Formula  Space group  System  Method  Remark  Result  measured
tetragonal scandium orthoaluminate (ScAlO3)  No. 140  at 8 GPa  PBEsol  doubtful  hole effective mass m_h* harmonically averaged over directions 1.102 m₀  -
trigonal WVS3Se  No. 156  fixed TaWS3Se cell  PBE+D3(BJ)  -  mean NN distance 2.415 angstrom; average nearest-neighbor distance at the 6-coordinate V site 2.425 angstrom  -
B3 zinc monoxide  -  -  rigid-ion Morse (force field)  -  incompressibility 152 GPa  ZnO (P63mc): bulk modulus = 144 GPa
monoclinic Ti3ZrSi2Ge2  No. 6  -  r²SCAN  -  shortest Zr–neighbor distance in the first coordination shell 2.651 angstrom; maximum first-shell bond length around zirconium 2.984 angstrom  -